Simulation summary

DFT-r2SCAN run on Cd5PbS6 in R3 finished: volume = 26.7 Å³ per atom
DFT-HSE06 run on Y3GaN in Pm-3m finished: bulk modulus = 95 GPa
optB88-vdW run on Cd5Pt in P-62m (remark: doubtful: it includes the strain energy of another functional's geometry) finished: formation energy = -0.08 eV per atom
RS-DDH run on CaCs2S2O8 in R-3m finished: theoretical band gap = 9.32 eV
revPBE0 run on fluorite CaF2, +3% biaxial strain in the (110) plane finished: theoretical band gap = 10.18 eV [observed: unstrained CaF2 (Fm-3m): band gap 11.92 eV]
r2SCAN+D3(BJ)-ATM run on PdNaCsH2 in I4mm, +1.5% biaxial strain in the (001) plane (remark: doubtful) finished: mean electronic relative permittivity = 6.515, long-wavelength refractive index (mean over directions) = 2.553
DFT-PBEsol run on NiZrSi4 in R-3m finished: volume = 15.4 Å³ per atom
DFT-PBEsol run on NaK2RbI4 in P2/m finished: bulk modulus = 13 GPa